Computed values

* MgZnAs₂O₇ (C2), C2 order with 33% unlike pairs: PBEsol+D3 (remark: doubtful: it includes the strain energy of another functional's geometry) formation enthalpy -1.64 eV per atom
* HgAl2SiO6 (P-3m1): LDA (remark: doubtful: it includes the strain energy of another functional's geometry) formation enthalpy -2.29 eV per atom
* SnSiGeC (R3m): WC formation enthalpy 0.39 eV per atom
* MnPtNi₆ (P4/mmm): PBE formation enthalpy -0.08 eV per atom
* Zn₂SSe (F4̄3m): PBEsol+D3(BJ) formation enthalpy -0.63 eV per atom
* V₂NP (R3̄m): PBE formation enthalpy -0.79 eV per atom
* La₆ZnInC₂ (P4/mmm): AM05 formation enthalpy -0.15 eV per atom
* LuCuSSe (I4₁md): LDA (remark: doubtful: it includes the strain energy of another functional's geometry) formation enthalpy -1.14 eV per atom
* CoCu (Pmm2): PBEsol formation enthalpy 0.15 eV per atom
* Hf₂SeTe₃ (Pm): r2SCAN+rVV10 (remark: doubtful: it includes the strain energy of another functional's geometry) formation enthalpy -1.11 eV per atom
* RuNiAgAl2 (I4mm): r2SCAN (remark: doubtful: it includes the strain energy of another functional's geometry) formation enthalpy -0.24 eV per atom
* Na₂Li₂AsBr (R3m): PBEsol formation enthalpy -0.80 eV per atom